water attack on the Si-O bond of Si(CH2SiH3)(OH)2-OSiH3 that cleaves it with H3PO4 assistance, in aqueous solution (cluster model of a low-k dielectric or silane monolayer), 3 further explicit waters, etchant at 1 mol/L, associative path / LC-ωPBE-D3(BJ)/SMD//B3LYP-D4 (remark: this method missed its lab check; the change with temperature is unreliable) / log10 of the Eyring rate per bond in s⁻¹ (80 °C, 1 mol/L of etchant) -2.7 / log10 of the Eyring rate per bond in s⁻¹ (160 °C, 1 mol/L of etchant) -1.9
aqueous-phase scission of the scandium–nitrogen bond in Sc(OH)F(H2O)-NHSc(OH)2(H2O) (a molecular model for ScN) by the HF2⁻ ion, 3 further explicit waters, etchant at 1 mol/L, a path on which the metal first binds the new group / ωB97M-V/C-PCM//B3LYP-D4 (remark: this method missed its lab check; the change with temperature is unreliable; the metal has fewer neighbors than in many solids, so may react far more easily than its film; the metal may hold too few waters; ωB97M-V's barriers on metals are below measured ones; forms with a further bridge, which can be much lower, were left out) / log10 of the Eyring rate per bond in s⁻¹ (80 °C, 1 mol/L of etchant) 3.5
Cd-S bond breaking by HBr(aq) in CdS modeled as a Cd(OH)(H2O)2-SH cluster, 3 further explicit waters, etchant at 1 mol/L, its parts already together, a path on which the metal first binds the new group / r²SCAN-D4/SMD//B3LYP-D4 (remark: this method missed its lab check; the change with temperature is unreliable; the metal has fewer neighbors than in many solids, so may react far more easily than its film; the metal may hold too few waters; ωB97M-V's barriers on metals are below measured ones) / log10 of the Eyring rate per bond in s⁻¹ (80 °C, 1 mol/L of preassociated etchant) 4.9
Ge(SiH3)3-SiH3 + NH4⁺/F⁻ (aqueous Ge–Si cleavage, SiGe cluster model), 3 further explicit waters, etchant at 1 mol/L, its parts already together, direct path with no adduct / r²SCAN-D4/SMD//B3LYP-D4 (remark: this method missed its lab check; the change with temperature is unreliable; a lower path may exist; ωB97M-V's barriers for Ge and SiGe are far above those from measured etch rates) / log10 of the Eyring rate per bond in s⁻¹ (80 °C, 1 mol/L of preassociated etchant) -17.7
aqueous oxidation of the Si-H bond of Si(OH)-H on an edge of a ten-atom cage cut from silicon and capped with H, as on a (100) face (a cluster model of silicon) by ClO⁻, 3 further explicit waters, etchant at 1 mol/L, multistep oxidation / ωB97M-V/C-PCM//B3LYP-D4 (remark: this method missed its lab check; the change with temperature is unreliable; only the oxidant's O transfer was searched, and its Cl transfer may be much faster) / log10 of the Eyring rate per bond in s⁻¹ (80 °C, 1 mol/L of etchant) 1.5
aqueous cleavage of the Si-N bond of Si(SiH3)3-NHSiH3 (a cluster model of silicon-rich nitride) by HF with H3O⁺, 3 further explicit waters, etchant at 1 mol/L, its parts already together, associative path / PBE0-D3(BJ)/SMD//B3LYP-D4 (remark: this method missed its lab check; the change with temperature is unreliable; ωB97M-V's Si-N barriers are far below those from measured etch rates) / log10 of the Eyring rate per bond in s⁻¹ (80 °C, 1 mol/L of preassociated etchant) 7.8
oxidation of the In–Sb bond in the InSb cluster model InCl2(H2O)-SbH2 by Br2 in aqueous solution, 3 further explicit waters, etchant at 1 mol/L, multistep oxidation / r²SCAN-D4/SMD//B3LYP-D4 (remark: this method missed its lab check; the change with temperature is unreliable; rough, as its top isn't a saddle; the metal has fewer neighbors than in many solids, so may react far more easily than its film; the metal may hold too few waters; ωB97M-V's barriers on metals are below measured ones) / log10 of the Eyring rate per bond in s⁻¹ (80 °C, 1 mol/L of etchant) 8.0
cleavage of the Si–Cl bond in the Si(SiH3)3–Cl cluster model of halogen-etched silicon by OH⁻ in aqueous solution, no further explicit waters, etchant at 1 mol/L, direct path with no adduct / LC-ωPBE-D3(BJ)/SMD//B3LYP-D4 (remark: this method missed its lab check; the change with temperature is unreliable; rough, as its top isn't a saddle; with so few waters the barrier may be far off) / log10 of the Eyring rate per bond in s⁻¹ (80 °C, 1 mol/L of etchant) 8.2
aqueous cleavage of the Si-O bond of the silicon oxynitride cluster model Si(NH2)3-OSiH3 by HF2⁻ with NH4⁺, 3 further explicit waters, etchant at 1 mol/L, its parts already together, associative path / PBE0-D3(BJ)/SMD//B3LYP-D4 (remark: this method missed its lab check; the change with temperature is unreliable; probably overstates the barrier, as another protonated group would leave first) / log10 of the Eyring rate per bond in s⁻¹ (80 °C, 1 mol/L of preassociated etchant) -0.9
Si-N bond breaking by HF(aq) in SiBN modeled as a Si(NH2)3-NHBH2 cluster, 3 further explicit waters, etchant at 1 mol/L, associative path / ωB97M-V/C-PCM//B3LYP-D4 (remark: this method missed its lab check; the change with temperature is unreliable; probably overstates the barrier, as another protonated group would leave first; ωB97M-V's Si-N barriers are far below those from measured etch rates) / log10 of the Eyring rate per bond in s⁻¹ (80 °C, 1 mol/L of etchant) -0.8
hydrolysis of the Si–Ge bond in the SiGe cluster model Si(GeH3)(OH)2-GeH3 by H2O in aqueous solution, 3 further explicit waters, in pure water, associative path / r²SCAN-D4/SMD//B3LYP-D4 (remark: this method missed its lab check; ωB97M-V's barriers for Ge and SiGe are far above those from measured etch rates) / log10 of the Eyring rate per bond in s⁻¹ (25 °C, in pure water) 2.1
aqueous oxidation of the Si-P bond of Si(OH)3-PH2 (a cluster model of phosphorus-doped silicon) by HO2⁻, 3 further explicit waters, etchant at 1 mol/L, multistep oxidation / ωB97M-V/C-PCM//B3LYP-D4 (remark: this method missed its lab check; the change with temperature is unreliable) / log10 of the Eyring rate per bond in s⁻¹ (80 °C, 1 mol/L of etchant) 4.5